First-principles data

r2SCAN predicts that a neutral Ge monovacancy in GeTa2O6 (Cc) (Ge-rich) has a formation enthalpy of 1.81 eV.
r2SCAN gives a (0 1 1)-oriented surface of V3GaC (Cmcm) a surface energy per unit area of 2.49 J m-2.
r²SCANh predicts that Ga2Si2O7 (P2_1/c) has a calculated electronic band gap of 5.27 eV.
the study of adsorption in HSE06+D4 (starting from r²SCAN+rVV10's structures) predicts that the (102) surface of Zn3BeTe4 (I-42m) (slab: large) has a CO adsorption energy (HSE06+D4) of -0.86 eV.
r2SCAN gives a (1 0 0)-oriented surface of CsBaSr2Mg7Al9N16 (P1) (remark: may be polar) a surface energy per unit area of 1.42 J m-2.
r2SCAN gives a (10-10)-oriented surface of Ag3HgAl2 (P-6m2) a surface energy per unit area of 0.68 J m-2.
HSE06 predicts that BaSrO2 (P4/mmm) has a calculated electronic band gap of 3.59 eV.
HSE06 gives Sr7W5O22 (P-1) a calculated electronic band gap of 4.15 eV.
r2SCAN predicts that Li8MgNi (P4/nmm) has a volumetric mass density of 1.23 g/cm^3, a cohesive energy of the solid of 1.89 eV atom⁻¹ and a DOS at the Fermi level of 0.444 per eV per atom.
LDA gives HfNb2C2 (R-3m) a ΔHf of -0.73 eV atom⁻¹.
r2SCAN gives a (1 1 5)-oriented surface of Mg2Cu (Fddd) a surface energy per unit area of 1.09 J m-2.
r2SCAN predicts that Ce4Ir3 (I-43d) has a volume of 24.0 Å³/atom.